First-principles data

Calculations on O interstitial near the amorphous Al₂O₃/amorphous InGa₃Zn₂O₈ interface (1.2 Å into the amorphous Al2O3 from interface 2, bonded to 1 Ga + 1 O + 1 Zn at charge +2, bonded to 2 Al + 1 Zn at charge -2) with HSE06 (remark: one site in one model; the glass itself may hold the carrier; not converged with the cell's size; its depth differs with its charge; this method missed its lab check) yield a Fermi level above the amorphous InGa₃Zn₂O₈ VBM at which charge states +1 and 0 have equal formation energy of 0.51 eV, a thermodynamic transition level (+1/0), energy below the conduction band minimum of amorphous InGa₃Zn₂O₈ of 2.35 eV, a Fermi level above the amorphous Al₂O₃ VBM at which charge states +1 and 0 have equal formation energy of 0.16 eV and a thermodynamic transition level (+1/0), energy below the conduction band minimum of amorphous Al₂O₃ of 5.28 eV.

With r2SCAN, we obtain for substitutional W on an Ga site near the amorphous HfO₂/amorphous InGa₃Zn₂O₈ interface (5.8 Å into the amorphous InGa3Zn2O8 from interface 1) (remark: one site in one model; one charge is only metastable; the glass itself may hold the carrier; includes a wider rearrangement of the stack; the same calculation in HSE06 missed its lab check) a Fermi level above the amorphous InGa₃Zn₂O₈ VBM at which charge states +3 and +2 have equal formation energy of 2.17 eV.